First-principles data

HfTaGe [P4/nmm] / HSE / calculated VBM–CBM gap 0.00 eV
Y2Au2In [Cmmm] / HSE / cell volume per atom 23.6 Å^3/atom
CaCdZnS3 [Cm] / GGA-PBEsol / bulk modulus K 57 GPa
Pt7Te [Fm-3m] / GGA-PBEsol / bulk modulus K 246 GPa
Nb7Mo [P4/mmm] / MS-B86bl / cell volume per atom 17.5 Å^3/atom
K2AlInO4 [P2/m] / r2SCANh / calculated lowest direct bandgap 4.545 eV
chalcopyrite silver aluminum telluride / GGA-PBEsol / calculated lowest direct bandgap 1.100 eV [measured: band gap = 2.27 eV (chalcopyrite, 300 K)]
KCaI3 [R-3] / HSE / cell volume per atom 46.1 Å^3/atom
PdIn2 [I4/mcm], under biaxial strain of +1.6% in the (100) plane, other dimensions fixed / r²SCAN (remark: without LO-TO splitting) / top zone-centre optical mode 180 1/cm
Rb3AuSeS [R3c] / r²SCAN / static dielectric constant κ 6.3
WMo2O8 [P-3m1], -1.5% biaxial strain in the (0001) plane / HSE / N(E) within ~0.4 eV of E_F 0.206 states/eV per atom
Ta2NbPt3Al6 [Cmmm] / HSE (remark: doubtful: the cell and its end members may not have kept one structure) / mixing enthalpy with respect to P4/mmm NbPtAl2 and P4/mmm TaPtAl2 0.676 meV per atom
L12 NbCo3 [Pm-3m] / r²SCAN / N(E) within ~0.2 eV of E_F 0.733 states/eV per atom / mean carrier speed at the Fermi energy 3.066 10⁵ m/s
AcHgO6I [P312], (10-10)-plane biaxial strain: +1% / HSE / calculated lowest direct bandgap 3.131 eV
InBiV2O8 [I-4m2] / HSE (remark: doubtful: the cell and its end members may not have kept one structure) / mixing enthalpy with respect to I41/amd BiVO4 and I41/amd InVO4 30.10 meV per atom
ScTiPd2 [P4/mmm] / r²SCAN / calculated VBM–CBM gap 0.00 eV
Si5GeSn4 [R3m] / HSE (remark: doubtful) / calculated lowest direct bandgap 0.243 eV
wurtzite zinc sulphide [P63mc], -1.2% [11-20] uniaxial strain / r²SCAN / cell parameter a 3.807 Å / c 6.256 Å / ρ 4.157 g/cm^3 / avg. NN distance r_NN 2.328 Å / minimum distance from S to its nearest neighbors 2.328 Å / distance from S to its farthest first-shell neighbor 2.333 Å [measured: unstrained ZnS (wurtzite 2H, P63mc): density = 4.09 g/cm³ (X-ray density); unstrained ZnS (α, P63mc): a = 3.81, c = 6.26 Å (300 K)]
MgTiPdIn [P4mm] / GGA-PBEsol (remark: without LO-TO splitting) / top zone-centre optical mode 253 1/cm
Zr3SeS5 [R3], (0001)-plane biaxial strain: -1% / HSE06+D3 / cell parameter a 6.306 Å / c 18.29 Å / ρ 4.058 g/cm^3 / avg. NN distance r_NN 2.560 Å / minimum distance from S to its nearest neighbors 2.545 Å / distance from S to its farthest first-shell neighbor 2.549 Å
NbIrCo [P63/mmc], +3.6% strain along [11-20], no Poisson relaxation / DFT-LDA / N(E) within ~0.2 eV of E_F 0.795 states/eV per atom / E_strain 26.04 meV per atom / tension-positive uniaxial stress 16.89 GPa
Sc2SeS [R3m] / GGA-PBEsol / C13 72.36 GPa / C33 177.0 GPa / C44 68.19 GPa / isotropic Poisson ratio (VRH) 0.260 / speed of sound (longitudinal, polycrystalline) 6.212 km/s / v_t (polycrystal) 3.539 km/s
Ba2SbZnN [P4/mmm] / GGA-PBEsol / bulk modulus K 45 GPa
SbTe5 [P2/m], (001)-plane biaxial strain: +3% / r²SCAN / cell parameter a 6.017 Å / cell length b 4.409 Å / c 7.706 Å / ρ 6.184 g/cm^3 / avg. NN distance r_NN 2.995 Å / minimum distance from Sb to its nearest neighbors 3.079 Å
LuScZnIn [I4/mmm] / LDA+SOC / N(E) within ~0.2 eV of E_F 0.746 states/eV per atom
Ga2AlP3 [I-4m2], (001)-plane biaxial strain: -0.75% / GFN1-xTB (tight binding) / E_strain 0.826 meV per atom / average in-plane normal stress (+ tensile, − compressive) -0.808 GPa
Sn5S2Se2Te [R3m], (10-10)-plane biaxial strain: +1.2% / GW (G0W0@r2SCAN) / calculated lowest direct bandgap 0.250 eV
InAlB2P4 [Pmm2], at 7.5 GPa / HSE / calculated VBM–CBM gap 0.81 eV
V4Se4BrCl3 [Cm] / HSE06+D3(BJ) / direction-averaged hole mass m_h (harmonic mean) 0.840 m_0 / highest spin magnetic moment among all atomic sites 2.042 Bohr magnetons
SrMgNI [P-6m2] / r²SCAN / formation energy -1.05 eV/atom
InB4NSb4 [R3m] / r²SCAN / cell volume per atom 17.8 Å^3/atom
Sc2InAl3N6 [P-3m1], under biaxial strain of +1.6% in the (0001) plane, other dimensions fixed / GAM / E_strain 7.498 meV per atom / average in-plane normal stress (+ tensile, − compressive) 7.676 GPa